DFT results

Formula; Symmetry; System; Functional; Remark; Result
P(CH3)3 adsorbed on the θ-phase CuAl2 (101) surface, Al/Cu-terminated; -; surface cell area 1.41 nm²; r2SCAN+rVV10//rev-vdW-DF2; not checked against measurements; "average E_ads at 0.7 adsorbates/nm², negative for exothermic adsorption -1.40 eV; average E_ads at 1.4 adsorbates/nm², negative for exothermic adsorption -1.34 eV; average E_ads at 2.1 adsorbates/nm², negative for exothermic adsorption -1.25 eV; average E_ads at 2.8 adsorbates/nm², negative for exothermic adsorption -1.14 eV"
rhombohedral LaAlO3; R-3c; N on O's site, charge +3, C1 symmetry, further mode above the host's phonon bands: the 2nd highest of 3, largest on an O with 2 Al and 3 La as neighbours; DFT (r2SCAN); -; harmonic wavenumber ν̃ 859 cm⁻¹
reaction Hf(MeCp)(NH3)* → Hf(MeCp)* + NH3* on Hf/N-terminated HfN(100); -; -; rev-vdW-DF2; this method missed its lab check; energy barrier for the surface reaction from the adsorbed initial state 0.77 eV
wurtzite-phase AlN in which 25% of the cations are replaced by magnesium and 25% by zirconium, with every second basal cation layer left undoped; -; Al24Mg12Zr12N48 supercell, cell relaxed to zero stress, no domain walls; DFT (LDA); not checked against measurements; "33 component of the piezoelectric stress tensor e 2.38 C/m2; 31 component of the piezoelectric stress tensor e -0.58 C/m2; 15 component of the piezoelectric stress tensor e -0.44 C/m2; e31,f -2.21 C/m2"
MoSi2; I4/mmm, #139; V_Mo–P complex, 7 Si and 1 Mo around the P atom, energy to form the vacancy counted, P2 gas as the P source, removed Mo placed in a pure Mo reservoir; PBEsol on rescaled r2SCAN geometries; "not checked against measurements; vacancy energies converge slowly with the cell's size in this crystal"; "dissolution energy neglecting zero-point vibrations 4.14 eV; ΔE_sol (with r2SCAN ZPE correction) 4.17 eV"
InP; -; Sn–H defect pair (Sn_{In}–H_{i}), lowest-energy configuration for each charge state; DD-r2SCAN; -; "Ω_rel at q = 0 9.1 Å³; dE_f/dε for biaxial strain in the (001) plane, tension positive, q = 0 -37 meV/%; minimum ∂E_form/∂ε over orientations, uniaxial tension along [110] with lateral relaxation, charge state 0 -39 meV/%; strain derivative of the defect formation energy for uniaxial stress along [110] (tensile strain positive), charge state 0, maximum over defect orientations 3 meV/%"
clean amorphous Al2O3; -; "Si atom (in C3H9Si; bonded to 3 C, and to O of the surface) of reacted SiMe3Cl (split into C3H9Si (on O) and Cl (on Al)), areal coverage of 0.90 per square nanometer"; r2SCAN ΔSCF on r2SCAN+rVV10 geometries; "its lab check passed, but had no case like this; one small patch, and a learned potential made the glass; other products may be lower"; Si 2p3/2 binding energy (referenced to the vacuum level of the adsorbate-free surface, calibrated to one measured line) 106.65 eV
heavily Zn-doped GaAlAs2 (P-4m2) with 6.25% substitution on the Al sublattice (6.8×10²⁰ cm⁻³); -; non-SOC calculation, ordered alloy host at its undoped r2SCAN lattice constants, periodic neutral impurity array; HSE06 on r2SCAN geometries; not checked against measurements; "Γ-valley energy relative to the conduction band minimum in the undoped host 0.051 eV; dopant-induced change in the offset of the zone-center conduction valley from the band edge -0.004 eV; EC at 0.94 of ΓM minus E_CBM (undoped host) 0.254 eV; change on doping in the energy of the conduction valley at 0.94 of the way from Γ to M relative to the band edge 0.024 eV"
AlN; -; Hf–Hf defect pair (Hf_{Al}–Hf_{Al}), charge 0, spin 1, about Cs symmetry, nucleus: Al with 4 N at 1.80 to 1.90 Å, 3.28 Å from the atom with the most spin; DD-PBE0 on HSE06 geometries; "the ground state is unsure; the isotropic part lacks core polarization"; "²⁷Al isotropic hyperfine coupling constant 36.2 MHz; ²⁷Al anisotropic hyperfine constant b (A∥ = a + 2b) 2.04 MHz"
amorphous indium zinc oxide with an atomic In:Zn ratio of 1:5; -; "O atom (of a hydroxyl; neighbours Zn at 2.01 Å (which has 4 O), Zn at 2.14 Å (4 O), In at 2.49 Å (6 O); H at 0.976 Å; 0.98 Å from the defect) at interstitial H (charge +1; as a hydroxyl; nearest metals Zn at 2.4 Å, Zn at 2.4 Å, Zn at 2.6 Å, Zn at 2.6 Å and In at 2.7 Å)"; LAK with a full core hole on r2SCAN geometries; "such values missed their lab check; a learned potential made the glass"; "O K-edge NEXAFS onset shift referenced to the same atom without the defect 1.97 eV; ΔE_centroid (O K-edge XAS, relative to the same atom without the defect) 0.85 eV"
Ge(110) with a monolayer of H (one on each outermost Ge atom); -; etch step (*Ge)(*GeH)2GeH → the surface without it + GeH2(g) (GeH2 leaving, with its neighbour's H), 1.36 nm² surface cell; RPBE//r2SCAN+rVV10; "r2SCAN+rVV10 missed its lab check on desorption; for the first to leave a perfect terrace"; energy change on reaction to the separated products 3.23 eV
Ag diffusion along the coincident-site Cu(111)/SiO2(0001) heterointerface (O-terminated α-quartz SiO2); -; 4:1 coincidence cell, rotation angle 0°, SiO2 strained by 2.8% and 2.8%; DFT-PBEsol; "the same calculation in r2SCAN missed its lab check; an idealized interface"; "diffusion activation energy along [-101], including any defect formation 1.49 eV; diffusion activation energy along [1-21], including any defect formation 1.49 eV; minimum activation energy over directions, referenced to bulk diffusion -0.43 eV; Qgb,min − Q_bulk + E_seg -0.85 eV"